SbSe [Cmce] / r2SCAN+D4 / volume: 28.1 Å³ per atom
Y4Co4Ga [C2/m] / a learned potential, on slabs that it relaxed and DFT didn't / mean surface energy of the equilibrium shape, from slabs that a learned potential relaxed and DFT didn't: 1.51 J/m² / share of the equilibrium shape on its main form of face, from slabs that a learned potential relaxed and DFT didn't: 15 % / flatness of the equilibrium shape, from slabs that a learned potential relaxed and DFT didn't: 1.159 / elongation of the equilibrium shape, from slabs that a learned potential relaxed and DFT didn't: 1.05 / sphericity of the equilibrium shape, from slabs that a learned potential relaxed and DFT didn't: 0.96
HgTe [P3221] / DD-r2SCANH with spin-orbit coupling / excess of the least direct gap over the band gap by DD-r2SCANH: 0.06 eV
Rb5O2 [C2/m] / r2SCAN+rVV10 / density: 2.54 g/cm³ / energy above competing phases: 41 meV/atom / cohesive energy: 2.33 eV/atom / states at Fermi level: 0.25 per eV per atom
Bi2InO4F [C2/m] / r2SCAN / volume: 14.1 Å³ per atom
Sc3ZrO6 [Ia-3] / r2SCAN+rVV10 / net magnetic moment: 0.00 μB per atom
Rb4MgCl6 [R-3c] / TDDFT on the F centre (PBE0, in an embedded cluster) / mean energy of the F centre's absorption band by TDDFT: 2.57 eV / photon energy of the lowest part of the F centre's band by TDDFT: 2.288 eV / splitting of the F centre's band by TDDFT: 0.59 eV
Cs8Cu16AuV7Se32 [P1] / r2SCAN+rVV10 / formation energy: -0.77 eV per atom
Cu16Ga15BTe16S16 [P1] / r2SCANh / net magnetic moment: 0.00 μB per atom
Mg4Hg4Si8P15N [P1] / r2SCANh / computed band gap with spin-orbit coupling: 1.98 eV / density: 4.11 g/cm³ / energy above competing phases: 53 meV/atom
Y2Sc3Rh2(101) [C2/m] / PBEsol / surface energy: 1.26 J/m²
BaCaTi2O6 [I4mm] / r2SCAN / formation energy: -3.38 eV per atom
TlYO3 [R3c] / HSE06 / computed least direct gap: 2.39 eV / computed band gap with spin-orbit coupling: 2.35 eV / density: 7.85 g/cm³ / energy above competing phases: 45 meV/atom
Er3CuGa2Al3(10-10) [P-62m] / r2SCAN / work function: 3.35 eV
Ti3W2MoB4 [Amm2] / r2SCAN / formation energy: -0.68 eV per atom
Mo3Al2Si4 [C2] / PBEsol / volume: 13.8 Å³ per atom
In2GeSe2 [P-3m1] / DD-RSH-CAM with spin-orbit coupling / computed band gap: 1.08 eV
CsTlO [C2/m], gap: HSE06, wavelength: 589, thickness: 500 / r2SCAN with independent particles and HSE06's gap, at long wavelengths / long-wave refractive index by independent particles: 2.17 / long-wave birefringence by independent particles: 0.053
Ag2CdSnS4(001) [I-42m] / r2SCAN+rVV10 / surface energy: 0.40 J/m²
LaZrN2 [R-3m] / r2SCAN+rVV10 / shear modulus: 120 GPa / Young's modulus: 299 GPa
La4Mg [I4/mmm] / r2SCAN / largest atomic moment: 0.25 μB / magnetisation: 0.04 T / size of the spin polarisation at Fermi level: 13 % / lead of parallel spins over the best other order: 19 meV per magnetic atom
Sc2In4O9 [P-3c1] / r2SCAN / density: 6.18 g/cm³ / energy above competing phases: 41 meV/atom / cohesive energy: 5.36 eV/atom
Li4Hf3S8 [R-3m] / r2SCAN+rVV10 / volume: 18.4 Å³ per atom
RbCdBi [P4/nmm] / r2SCAN+rVV10 / shear modulus: 10 GPa / Young's modulus: 26 GPa
NbVO5 [P4/nmm], neutral O vacancy defect (Va_O), O-rich / r2SCAN / formation energy: 2.98 eV
Ca6Pd5 [C2/m] / r2SCAN / formation energy: -0.60 eV per atom
Ga7AlP8 [F-43m], Ni dopant on a Ga site (Ni_Ga) / r2SCAN, against HSE06's band edges / defect's acceptor level, above the valence-band top: 0.74 eV / defect's deepest level, from the nearer band edge: 0.74 eV
U2AlC2 [I4/mmm] / r2SCAN+rVV10 / largest atomic moment: 1.39 μB / magnetisation: 0.00 T / size of the spin polarisation at Fermi level: 0.00 % / lead of parallel spins over the best other order: -29 meV per magnetic atom
ScSbTe3 [R3m] / r2SCAN+rVV10 / computed band gap: 0.70 eV
FeOCl-type zirconium nitride iodide / r2SCAN+D4 / density: 5.22 g/cm³ / energy above competing phases: -131 meV/atom [experimental value: density = 5.31 g/cm³ (FeOCl type, X-ray density, X-ray powder diffraction)]
Nd5AlTe4 [I4/m] / r2SCAN+rVV10 / elongation of the equilibrium shape: 1.02 / flatness of the equilibrium shape: 1 / share of the equilibrium shape on its main form of face: 49 % / mean surface energy of the equilibrium shape: 0.67 J/m² / formation energy of a 5 nm particle: -1.271 eV per atom / sphericity of the equilibrium shape: 0.84
Ti5RhSb2 [I4/mcm] / r2SCAN+rVV10 / density: 6.87 g/cm³ / energy above competing phases: 47 meV/atom / cohesive energy: 5.09 eV/atom / states at Fermi level: 1.03 per eV per atom